DFT results

| formula | space group | functional | remark | calculated minimum direct band gap [eV] |
|---|---|---|---|---|
| tetragonal Na2 O4 Te1 | I4/mmm | HSE06 hybrid DFT | doubtful: two programs disagree under PBEsol | 3.873 |